Simulation summary

HSE06-D3(BJ)//r2SCAN+rVV10 gives the etch step HCl(g) → Cl (on 1 Ga) + H (on 1 O) (HCl splitting its H-Cl bond, starting over Ga and O) on fluorinated β-Ga2O3(010), with 2.9 terminal F and 8.7 bridging F per nm² (1.37 nm² cell) (remark: not checked against measurements; the surface is metastable, as it has a lower form) an adsorption energy before reaction (negative if bound) of -0.62 eV, a reaction energy (from the separated reactants to the product) of -0.64 eV and an energy of the same dissociation (from the separated reactants to its lowest product found, which may be bonded otherwise than in the equation) of -1.03 eV. DFT-r2SCAN gives Cl on P's site in zinc-blende GaP [F-43m] (net spin 0 μB at charge +2 and 1 μB at charge +1) (remark: one charge is never the lowest (negative U); this method missed its lab check) a transition level above valence band (+2/+1) of 1.30 eV and a transition level below conduction band (+2/+1) of 0.55 eV. DFT-r2SCAN predicts that tetragonal Al$_3$V [#139] (tI8 D0₂₂, stretched along [100] under uniaxial stress) (remark: run without spin, though a magnetic state lies lower at the highest stress; past the first instability in r2SCAN) has a distance between the V-Al neighbours that the load stretches most (at 13.8% tensile strain) of 3.022 Å, a distance between the V-Al neighbours that the load stretches most (at 15% tensile strain) of 3.050 Å, a distance between the V-Al neighbours that the load stretches most (at 15.6% tensile strain) of 3.065 Å, a distance between the V-Al neighbours that the load stretches most (at 16.2% tensile strain) of 3.089 Å and a distance between the V-Al neighbours that the load stretches most (at 17.5% tensile strain) of 3.171 Å. rev-vdW-DF2 predicts that an ordered monolayer of the sulfonic acid C4H10O3S (R-SO3H → RSO3* + ½ H2, R = butyl) on uncoated TiN(100) substrate (areal density 4.48 nm⁻², 2-molecule supercell) (remark: not checked against measurements) has a reaction energy per molecule (from the uncoated surface and the gas, negative if favourable) of -2.84 eV, a reaction energy per area (from the uncoated surface and the gas, negative if favourable) of -12.7 eV/nm² and a work function of the uncoated surface of 3.19 eV. r2SCAN with semicore states gives an In atom (bonded to 6 O at 2.05 to 2.37 Å) in amorphous oxide with a metal composition of In:Ga:Zn = 2:3:1 (pristine structure from quench run 6) (remark: such values missed their lab check, which had only other elements; a learned potential made the glass) a quadrupole coupling C_Q of ¹¹⁵In of -312 MHz. DFT-HSE06 predicts that near-interface N_O in an a-SiO$_2$/a-InGaZnO$_4$ stack (d$_{int}$ = 6.3 Å (in a-InGaZnO$_4$, from interface #2)) (remark: one site in one model; a metastable level; the glass itself may hold the carrier; includes a wider rearrangement of the stack; this method missed its lab check) has a transition level above valence band of amorphous InGaZnO4 (+2/+1) of 2.39 eV. binary-encounter-Bethe (BEB) theory on G0W0 levels//ωB97X-D3(BJ) predicts that gaseous P(OMe)2 (name: dimethoxophosphorus) (remark: not checked against measurements) has a total electron-impact ionization cross section at 50 eV of 11.9 Å², a total electron-impact ionization cross section at 70 eV of 12.8 Å², a total electron-impact ionization cross section at 100 eV of 12.6 Å², a total electron-impact ionization cross section at 200 eV of 10.2 Å², a total electron-impact ionization cross section at 500 eV of 6.06 Å² and a total electron-impact ionization cross section at 1000 eV of 3.69 Å². DFT-HSE06 predicts that a Si atom (bonded to 1 O at 1.66 Å, 2 Ge at 2.35 to 2.36 Å and 1 Si at 2.42 Å; bonded to the added O; 0.7 Å into the Si0.75Ge0.25 from the Si0.75Ge0.25/SiO2 interface at the channel's lower face) at a Si dangling bond (backed by two Ge and one Si) with added OH (charge 0; 0.3 Å into the amorphous SiO2 from the Si0.75Ge0.25/SiO2 interface at the channel's lower face) in a stack of HfO$_2$/SiO$_2$ on (001) Si$_{0.75}$Ge$_{0.25}$ coherently strained to silicon (remark: one small model of the interface; the alloy is an ordered stand-in) has an intrinsic-atomic-orbital (IAO) charge of Si (ground state) of 0.56 e. LAK with a full core hole on r2SCAN geometries predicts that an O atom (neighbours Ga at 1.84 Å (which has 4 O), Zn at 1.98 Å (4 O), Zn at 2.09 Å (4 O), Zn at 2.16 Å (4 O)) in amorphous oxide with a metal composition of In:Ga:Zn = 1:4:1 (defect-free, melt-quenched sample 8, broadened by 1 eV, energy scale aligned to the experimental peak of ZnO) (remark: such values missed their lab check; a learned potential made the glass) has an onset of the O K-edge absorption (where the cross-section reaches 0.25 Mb) of 532.34 eV, a centroid of the O K-edge absorption (over 528 to 548 eV) of 538.35 eV, a peak energy of the O K-edge absorption (1st of 3 peaks) of 535.1 eV, a peak energy of the O K-edge absorption (2nd of 3 peaks) of 538.0 eV and a peak energy of the O K-edge absorption (3rd of 3 peaks) of 545.4 eV. B3LYP-D4/C-PCM predicts that the 2nd intermediate of water cleaving the Si–N bond of Si(NH$_2$)$_3$–N(CH$_3$)SiH$_3$ (cluster model, SiCN) in aqueous solution (3 further explicit waters, in pure water, associative path; at this point: adduct) has a Si-N distance (bond to the leaving group) of 1.755 Å and an angle between the new bond and the bond to the leaving group of 114 degrees. RPBE at r2SCAN's lattice gives the Si–Ti complex ($\mathrm{Si_{Al}}$–$\mathrm{Ti_{Al}}$) in AlN (charge 0, C1 symmetry, atom: the defect's Si, with 4 N as neighbours) a single-atom (Einstein) wavenumber (stiffest axis, with all other atoms held) of 584 cm-1. PBEsol on HSE06 geometries predicts that a complex of a F-on-C substitution and a vanadium-on-Si substitution in 4H-CSi [#186] (4H polytype, charge 0, spin 1, on the hexagonal site of Si and the quasi-cubic site of C, about Cs symmetry, nucleus: C with 3 Si at 1.85 to 1.87 Å and 1 V at 2.01 Å, 2.01 Å from the atom with the most spin, mean of 2 alike) has an isotropic ¹³C hyperfine coupling a of -11.3 MHz, an axial ¹³C hyperfine coupling b (A∥ = a + 2b) of 0.59 MHz and a net spin on the atom (in its Voronoi cell) of -0.003 electrons.